At the DFT-PBE level, Sc₃Hf₃FeTe₂ (space group Amm2, no. 38) shows a density of 8.505 g/cm³. At the optB88-vdW level, a (101̄0) slab of lithium-intercalated graphite (LiC₆) (7.5 Å film) shows a work function of 5.88 eV. According to DFT-PBE, PdPb₂Sn₂ (space group P2/c, no. 13) has a formation energy of -0.17 eV per atom. At the DFT-PBE level, the (111) surface of Pt (space group Fm-3m) (11.5 Å film) shows a mean distance to the nearest neighbour of 2.794 Å, a distance between the film's outermost nuclei of 9.156 Å and a shortest distance between two atoms of 2.787 Å. At the DFT-HSE06 level, a (112̄0) slab of wurtzite MgTe (11.4 Å film) shows a computed smallest direct gap of 3.461 eV. Experimentally, bulk MgTe (β, wurtzite, P63mc) has a band gap of 3.49 eV (direct). According to DFT-PBE, a neutral carbon-site vacancy (V_{C}) in Hf₂CN (space group R3̄m, no. 166) (28-atom cell) has a density of states within about 0.4 eV of the Fermi level of 0.247 states/eV per atom. At the DFT (LDA) level, a (112̄0) slab of InAl₂Sb₃ (space group P3m1, no. 156) (6.6 Å film) (remark: doubtful: the gap is so narrow that the bands may be crossed or inverted) shows a computed smallest direct gap of 0.317 eV. According to DFT-PBEsol, a film, in (010) orientation, of NiCu₂ (about 7 Å thick, with Al for the outermost Cu) has a computed band gap of 0.00 eV. According to DFT-r2SCAN, Hf₆ZrSnO₁₆ (space group Amm2, no. 38) has a mean distance from Sn to its 4 nearest neighbours of 2.012 Å. At the DFT-PBEsol level, a 2D sheet of Sb₂Te₂Se shows an ionization energy of 5.00 eV. At the DFT-PBE level, K₂S (space group Fm3̄m, no. 225) shows a lattice constant a of 7.467 Å, a density of 1.759 g/cm³, a mean distance to the nearest neighbour of 3.233 Å and a mean distance from S to its 8 nearest neighbours of 3.233 Å. Measurements on K2S (Fm-3m) find a = 7.39 Å (fluorite, X-ray diffraction) and a density of 1.74 g/cm³. At the DFT-PBEsol level, a sheet of GaSe shows an electron affinity of 3.63 eV. At the DFT-r2SCAN level, a neutral tin-on-selenium antisite defect (Sn_{Se}) (next to 1 Pt and 2 Sn) in a sheet of Sn₂ZrPtS₄Se₄ (36-atom cell) (remark: doubtful) shows an ionization energy of 5.96 eV. At the PBE+U level, the (001) surface of tetragonal scheelite BiVO4 (space group I41/a) (11.6 Å film) shows an electron affinity of 4.72 eV. According to DFT-PBEsol, Be₂MgZn₂O₅ (space group Cm, no. 8) (remark: doubtful) has a hole mass (harmonic mean over directions) of 1.721 m_e. At the DFT-PBE level, neutral hydrogen in an interstitial position (Hᵢ) in ordered In₀.₅Ga₀.₅N (space group P3m1, no. 156) (36-atom cell, from the pure elements) (remark: doubtful) shows a formation energy of 1.07 eV. At the DFT-r2SCAN level, a (112̄0) slab of ordered Al₂P₀.₅Sb₀.₅Bi (space group P3m1, no. 156) (8.7 Å film) shows an ionization energy of 4.91 eV. According to DFT-r2SCAN, ordered Zn₀.₅Cd₀.₅S₀.₅Se₀.₂₅Te₀.₂₅ (space group Pm, no. 6) has an electron effective mass of 0.14 electron masses. At the r2SCAN+D3(BJ)-ATM level, an aluminum atom occupying a silicon lattice site (Al_{Si}) (site 2 of 3) in WSiC₂ (space group P3m1, no. 156) (1 in 12) shows a density of states within about 0.4 eV of the Fermi level of 0.321 states/eV per atom. According to DFT-PBEsol, the (100) surface of PrSbTe (space group P4/nmm) (4.3 Å film) has a mean distance to the nearest neighbour of 2.998 Å, a distance between the film's outermost nuclei of 3.723 Å and a shortest distance between two atoms of 2.915 Å. According to MACE-MPA-0 (machine-learned potential), an aluminum atom occupying a nickel lattice site (Al_{Ni}) in CoPt₂NiSi₄ (space group Pm, no. 6) (1 in 4) has a substitution energy of 1.60 eV. According to DFT-PBEsol, a germanium atom occupying a gallium lattice site (Ge_{Ga}) (site 1 of 3) in ordered Ga₀.₅Al₀.₅N (space group Cm, no. 8) (1 in 9) has a substitution energy of 2.59 eV. According to DFT-r2SCAN, defect chalcopyrite CdIn₂Se₄ has an elastic constant C44 of 23.01 GPa. At the DFT-PBE level, a neutral phosphorus-site vacancy (V_{P}) (site 1 of 3) in ordered AlP₀.₇₅As₀.₂₅ (space group R3m, no. 160) (32-atom cell) (remark: doubtful: the moment doesn't fit the electron count, so bands are partly filled on this k-mesh) shows a net spin moment of the cell of 0.556 μB and a largest spin moment on one atom of 0.033 μB.